First-principles data

PBEsol predicts that CoNiSi4 (No. 123) (under biaxial strain of +2% in the (001) plane) has a volume of 12.9 Å3/atom.
AM05 gives HfO6Pb2Sn (No. 107) (under 6 GPa) a volume of 13.6 Å3/atom.
GFN1-xTB (tight binding) gives cubic boron phosphide an energy relative to wurtzite of -18.67 meV atom⁻¹.
PBE predicts that ordered Ga0.5Al0.5As0.5Sb0.5 (No. 156) has a volume of 27.1 Å3/atom.